Simulation summary

compound	space group	case	functional	mean outward NN displacement Δr around the defect [Å]	maximum atomic displacement in the host lattice [Å]
L10 CoPt	P4/mmm	neutral Pt-on-Co antisite, 32-atom cell	GGA-PBEsol	0.043	0.053
Nb2CN	P-3m1	neutral C-on-N antisite, 36-atom cell	GGA-PBEsol	-0.008	0.018
Mg4SiGe	P4/mmm	neutral Ge vacancy, 24-atom cell	GGA-PBE	-0.046	0.046
θ-Al2O3	C2/m	neutral O vacancy (site 3 of 3), 30-atom cell	r2SCAN meta-GGA	-0.054	0.203
Sn4GeSeTe4	Cm	neutral Sn vacancy (site 3 of 4), 30-atom cell	GGA-PBEsol	-0.015	0.158
GaAl5N6	R3	neutral Al vacancy (V_Al) (site 3 of 3), 48 atoms per supercell	GGA-PBE	0.199	0.234
NbWMo2S8	P3m1	neutral S vacancy (V_S) (site 6 of 8), 36 atoms per supercell	PBE+D3(BJ)	0.002	0.083
NaLiAl2Se4	C222_1	neutral Al vacancy (V_Al) (site 1 of 2), 32 atoms per supercell	GGA-PBEsol	-0.230	1.689